DFT results

compound	case	theory	remark	result
SiH₃(NiPr₂) adsorbed on an amorphous Al₂O₃ surface carrying 7.2 F per nm²	coverage 0.90 per nm², intact	ωB97M-V//r2SCAN+rVV10	not checked against measurements; one small patch, and a learned potential made the glass; the surface is metastable, as it has a lower form; a bond of the surface opens	electronic adsorption energy ΔE_ads, exothermic negative -1.39 eV
InMe3 adsorbed on α-quartz SiO2(0001) with 9.7 geminal silanols per nm²	coverage 0.70 per nm², intact	RPA+rSE@PBEsol//r2SCAN+rVV10	not checked against measurements	electronic adsorption energy ΔE_ads, exothermic negative -0.67 eV
NH₂ adsorbate on Si(110) with a complete Si–H termination layer	coverage 0.80 per nm², intact	ωB97M-V//r2SCAN+rVV10	not checked against measurements; at best metastable, as a reacted form is lower in r2SCAN+rVV10; a bond of the surface opens	electronic adsorption energy ΔE_ads, exothermic negative -1.41 eV
MoO₂Cl₂/monoclinic HfO₂(1̄11) adsorption system, bare surface	coverage 0.76 per nm², intact	RPA+rSE@PBEsol//r2SCAN+rVV10	not checked against measurements	electronic adsorption energy ΔE_ads, exothermic negative -3.25 eV
CH₃CHCHCCH on Mo(321)	-	r2SCAN+rVV10//rev-vdW-DF2	the same calculation in rev-vdW-DF2 missed its lab check	adsorbate binding energy (negative = attractive) -5.07 eV; formation energy (reference species: CH₄(g), H₂(g)) 3.07 eV
Ru(dmbd)(CO)3 adsorbed on Ru(0001) precovered with 0.6 dmbd per nm²	1.59 nm² cell, dmbd: 2,3-dimethylbutadiene	RPBE//rev-vdW-DF2	the same calculation in rev-vdW-DF2 missed its lab check on clean surfaces; a ligand is bound by another atom than usual	adsorbate binding energy (negative = attractive) -0.81 eV